Computed values

AgY2Ge2 [P4/mbm] (+2% biaxial strain in the (100) plane) was studied in PBE, where its strain energy equals 7.142 meV atom⁻¹ and its avg. in-plane stress (+ = tension) equals 2.679 GPa.

Within CHGNet 0.3.0 (machine-learned potential), TaP2VO10 [Amm2, No. 38] is found to have an average volume per atom of 14 Å3/atom.

Sr2PtO2S2 [Imm2] (at 6 GPa) was studied in PET-OMat-S (machine-learned potential), where its average volume per atom equals 18 Å3/atom.

Within GFN1-xTB (tight binding), the gallium aluminum arsenide Ga4Al3As7 [R3m, No. 160] (R3m-type order, 14% pairs of dissimilar atoms) is found to have a Hill-averaged shear modulus GH of 29.22 GPa and an E_VRH of 75.49 GPa.

Within PBEsol, Ru2PtPd2Ni3 [Pmm2] (on the lattice of Fe2PtPd2Ni3) is found to have a mean nearest-neighbor separation of 2.565 angstrom and a mean Ru-site bond distance (CN = 12) of 2.601 angstrom.

Within PET-OMat-S (machine-learned potential), the tin titanium tungsten telluride SnTiWTe6 [Cm, No. 8] is found to have a compression modulus of 16 GPa.

HfCrSb2 [P-3m1] (+2% biaxial strain in the (0001) plane) was studied in LDA, where its average volume per atom equals 21 Å3/atom.

the strontium hafnium iron oxide Sr2HfFeO6 [Fm-3m, No. 225] (+1.6% equibiaxial strain in (001), other strain components zero) was studied in r2SCAN (remark: doubtful), where its electronic density of states near the Fermi level (within about 0.2 eV) equals 0.145 states/eV per atom, its spin polarization P close to the Fermi level equals 99.99 %, its max. atomic spin moment ms equals 3.482 μ_B and its strain energy equals -14.96 meV atom⁻¹.